Calculated properties

BeZn3SeTe3 [Cm], neutral point defect v_{Se}, 32-atom cell by DFT-HSE06 => computed largest energy gap near the Fermi level 1.960 eV, computed HOMO-LUMO energy gap ΔEHL 1.960 eV
indium telluride In2Te3 [R-3c], (0001) surface, 10.0 Å film by DFT-r2SCAN => mean nearest-neighbour (NN) spacing 2.955 Å, separation of the film's two opposite outermost atomic planes 6.907 Å, shortest interatomic distance 2.895 Å
intermetallic NiPdTi2 [Pm] by DFT-PBEsol => density of states N(E) averaged over approximately EF ± 0.4 eV 1.096 states/eV per atom
Nb2CuCS2 [P3m1] by PBEsol+DMFT => long-time d-shell moment in the paramagnet (maximum over sites) 0.050 μB, largest instantaneous d-shell magnetic moment 1.675 μB
theta-Al2O3, point defect Cr_{Al} (6-fold site), 1 in 12 by DFT-PBEsol => substitution energy 3.0 eV
hafnium zirconium carbide HfZr4C4 [I4/m], (101) surface, 11.8 Å film by optPBE-vdW (remark: doubtful: it includes the strain energy of another functional's geometry) => E_surf 2.4 J m-2
LaAlB2O6 [R-3] by DFT-HSE06 => computed largest energy gap near the Fermi level 7.176 eV, computed HOMO-LUMO energy gap ΔEHL 7.176 eV
intermetallic Nb3W [R-3m], (0001) surface, 4.6 Å film by DFT-HSE06 => WF 3.5 eV
intermetallic Pd5Ni [P4/mmm], (110) surface, 3.8 Å film by DFT-HSE06 => WF 4.9 eV
intermetallic NbRh5In4 [P4/mmm] by MACE-MPA-0 (machine-learned potential) => compression modulus 148 GPa
Rb2PuCl6 [P-3m1], Bi substituting for Pu, 25% Bi by DFT-PBEsol => unit-cell edge length a 7.246 Å, lattice parameter c 5.884 Å, mean distance between the dopant and its 6 nearest neighbours 2.699 Å, relative variation of the volume per atom 0.421 %
Ti6Bi2N [P-3m1], neutral H interstitial, 27-atom cell, from the pure elements by MACE-MPA-0 (machine-learned potential) => ΔEf -0.7 eV